Formula  Space group  System  Functional  Remark  Result
YIn2SbTe6  Pm  -  r²SCAN+rVV10  without LO-TO splitting  highest zone-center phonon frequency 184 cm-1
rhombohedral Ga2AlBP4  R3m  under biaxial strain of -2.25% in the (11-20) plane  HSE12s  -  computed band gap 1.40 eV
orthorhombic Cd2Zn3S3Se2  Imm2  under biaxial strain of +2% in the (010) plane  DFT (PBEsol)  doubtful  static dielectric constant 10.5
hexagonal Zr3PdAl3Si2  P-62m  -  HSE06 hybrid DFT  -  volume 16.9 Å³/atom